- Co5Si [P-3m1]: r2SCAN computed band gap 0.00 eV
- In2AlGaP2As2 [P2]: B3LYP computed band gap 1.86 eV
- S (elemental sulfur) [P3$_2$21, trigonal], P = 1 GPa: r²SCAN0 computed band gap 4.05 eV; vs measured: S (orthorhombic, Fddd) at ambient pressure: band gap 2.6 eV
- Zn$_6$CuRuSr$_2$ [C2/m, monoclinic], ε$_{biax}$ = +3% in the (001) plane, all other strains zero: HSE06 computed band gap 0.00 eV
- high tridymite (silicon(IV) oxide): LMBJ computed band gap 9.16 eV; vs measured: SiO2 (phase not stated): band gap 9.0 eV (300 K)
- C2H6Se6 [P21/c], -1% uniaxial strain along [010]: PBE0 computed band gap 2.05 eV
- AlIn$_3$N$_2$As$_2$ [Pmm2, orthorhombic]: OFR2 computed band gap 0.00 eV
- AlO (aluminium(II) oxide) [Imm2, orthorhombic], in the unit cell of GaO: HSE06 computed band gap 3.35 eV